Simulation summary

Mn2Ca4O7 (Cmce) | r²SCAN+U and HSE06 | strongest infrared line wavenumber 444 cm⁻¹ | intensity of the strongest infrared line 1610 km/mol | total IR intensity 10251 km/mol | highest longitudinal-optic (LO) polar mode frequency 812 cm⁻¹
Pb3O4BF (Pbcm) | r²SCAN+rVV10 | vibrational free energy at 50 K 61 meV/atom | vibrational free energy at 100 K 56 meV/atom | vibrational free energy at 200 K 38 meV/atom | vibrational free energy at 298 K 11 meV/atom | vibrational free energy at 600 K -108 meV/atom | vibrational free energy at 1000 K -320 meV/atom
BiIn2Sb (I-42d) | r²SCAN+rVV10 | average phonon frequency ⟨ω⟩ 106 cm⁻¹ | first-moment Debye temperature 203 K | maximum phonon gap width Δω_max 10 cm⁻¹ | zero-point energy (ZPE) 19.7 meV/atom | constant-volume specific heat (Cv, 298 K) 0.173 J/(g K)
SnGa2Te (I-42d) | r²SCAN and r²SCAN+rVV10 | high-frequency relative permittivity 16.2 | ionic contribution to the dielectric constant 2.47 | optical index n 4.03 | birefringence 0.094 | reflectance in the transparent region below the gap 0.363 | electronic polarisability 23.5 Å³ per formula unit
ordered GeTe0.5Se0.5 (Pmc21), at a temperature of 300 K | r²SCAN+rVV10 | cutoff frequency for 50% of the phonon heat transport 59 cm⁻¹ | cutoff frequency for 90% of the phonon heat transport 118 cm⁻¹
W2SeS3 (P-6m2) | r2SCAN meta-GGA (remark: signs depend on the cell's orientation) | SHG coefficient d22 4.33 pm/V
MnBiSe3 (P21/m) | r²SCAN+rVV10 | vibrational free energy at 50 K 20 meV/atom | vibrational free energy at 100 K 13 meV/atom | vibrational free energy at 200 K -15 meV/atom | vibrational free energy at 298 K -54 meV/atom | vibrational free energy at 600 K -219 meV/atom | vibrational free energy at 1000 K -498 meV/atom
ordered Cd0.875Zn0.125Te (F-43m) | r²SCAN with spin–orbit coupling (remark: The undoped crystal's own electrons and holes change the coefficient by 10 μV/K or more up to 10¹⁸ per cm³ at 900 K, and the second set's often at heavier doping and lower temperature too. Those values hang on the gap, and on giving electrons and holes the same relaxation time. r2SCAN usually makes a gap too narrow. HSE06 gives these bands a gap of 1.32 eV) | intrinsic σ/τ at 600 K 0.00028 ×10¹⁸ per Ω m s | intrinsic σ/τ at 900 K 0.012 ×10¹⁸ per Ω m s